Computed values

Task: estimate the vdW-DF-cx result for L10 MnGa (P4/mmm).
Answer: density 8.01 g/cm³, energy above competing phases 13 meV/atom and states at Fermi level 0.45 per eV per atom

Q: What does r2SCAN give for UIr₂Ge₂ (P4/nmm)?
A: The density is 14.21 g/cm³, the energy above competing phases is -15 meV/atom, the cohesive energy is 6.14 eV/atom and the states at Fermi level is 0.65 per eV per atom.

Q: What does r2SCAN give for CaNiN (P4₂/mmc)?
A: The density is 4.28 g/cm³ and the cohesive energy is 4.60 eV/atom.

Task: estimate the r2SCAN+U result for Mn(SeO₃)₂ (P2₁/c).
Answer: density 4.07 g/cm³ and energy above competing phases -57 meV/atom

Q: What does r2SCAN give for Sm₂Fe₁₅Al₂N₃ (R3̄m)?
A: The density is 7.32 g/cm³, the energy above competing phases is 184 meV/atom and the states at Fermi level is 0.41 per eV per atom.

Task: estimate the optB86b-vdW result for Mg₅In₃ (Cmmm).
Answer: density 4.26 g/cm³, energy above competing phases 0 meV/atom and states at Fermi level 0.40 per eV per atom

Task: estimate the r2SCAN result for Ru₃Al₂B₂ (Cmmm).
Answer: density 8.08 g/cm³, energy above competing phases 81 meV/atom, cohesive energy 6.01 eV/atom and states at Fermi level 0.35 per eV per atom

Q: What does r2SCAN+rVV10 give for Nb₂PtTe₆ (C2/m)?
A: The density is 7.74 g/cm³, the energy above competing phases is 38 meV/atom, the cohesive energy is 4.32 eV/atom and the states at Fermi level is 0.21 per eV per atom.

Q: What does r2SCAN give for Ca₂RuIrO₆ (P2₁/c)?
A: The density is 6.86 g/cm³, the energy above competing phases is 12 meV/atom, the cohesive energy is 5.43 eV/atom and the states at Fermi level is 0.05 per eV per atom.

Q: What does r2SCAN give for cubic Co₃O₄?
A: The density is 6.14 g/cm³, the energy above competing phases is -98 meV/atom and the cohesive energy is 5.01 eV/atom.
In the lab, it shows a density of 6 g/cm³ and a cohesive energy of 3162 kJ/mol (298 K).

Q: What does optB86b-vdW give for CaAuIn₂ (Cmcm)?
A: The density is 8.22 g/cm³, the energy above competing phases is -17 meV/atom and the states at Fermi level is 0.29 per eV per atom.

Q: What does r2SCAN give for La2ZnO4 (Pnma)?
A: The density is 5.61 g/cm³, the energy above competing phases is 37 meV/atom and the cohesive energy is 6.02 eV/atom.